r2SCAN run on SnMnFe₂N (P4/mmm, no. 123), gallium at the tin position (GaSn), 25% Ga finished: largest spin moment on one atom = 3.251 μB
r2SCAN run on MnFe2Pt4Ni4 (Immm) finished: net magnetic moment = 1.33 μB/atom
r2SCAN run on In5N2As2Sb (R3m) finished: volume = 24.1 Å³/atom
PBEsol run on Pb₂CGe (R3m, no. 160), (112̄0) slab, 8.1 Å film finished: electron affinity = 3.84 eV
r2SCAN+D3(BJ)-ATM run on Ca2HgBr6 (C2/m), sheet, 2 layers finished: cleavage energy = 0.16 J/m2
PBEsol run on In₂La₃ (Immm, no. 71), (010) slab, 7.4 Å film finished: surface energy = 1.01 J/m2
r2SCAN run on Al₂CuPd (Fm3̄m, no. 225), (110) slab, 6.4 Å film (remark: doubtful) finished: density of states within about 0.2 eV of the Fermi level = 0.354 states/eV per atom
GFN1-xTB (tight binding) run on Ge₇Si₅C₂ (R3m, no. 160), phosphorus at the germanium position (PGe) (site 7 of 7), 14.3% P finished: density of states within about 0.4 eV of the Fermi level = 0.220 states/eV per atom
LDA run on Si2CGe (C2/m), (010) surface, 5.3 Å film finished: work function = 4.67 eV
PBEsol run on CuNiSrSi (R3m, no. 160), (112̄0) slab, 8.1 Å film finished: surface energy = 1.28 J/m2
PBEsol run on Cu₂Ag₅ (I4/mmm, no. 139) finished: density of states within about 0.2 eV of the Fermi level = 0.278 states/eV per atom, shear modulus (Hill average) = 37.37 GPa, Young's modulus (Hill average) = 102.2 GPa, elastic constant C11 = 180.8 GPa, elastic constant C12 = 85.32 GPa, elastic constant C13 = 120.0 GPa
r2SCAN run on A15 Ta3Au (Pm-3n), Zr substituting for Ta, 1 in 24 finished: lattice constant a = 5.222 Å, mean distance from the doped site to its 14 nearest neighbours = 3.064 Å, change in volume per atom = 0.655 %